LAK on r2SCAN geometries run on am-InGaZnO4, O atom (bonded to 3 In and 1 Ga; 3.16 Å from the defect) at interstitial H (charge +1; as a hydroxyl; nearest metals Ga at 2.5 Å, Ga at 2.6 Å, In at 2.6 Å, Ga at 2.9 Å and Zn at 3.1 Å) (remark: such values missed their lab check; a learned potential made the glass) finished: ¹⁷O QCC (C_Q) = 3.36 MHz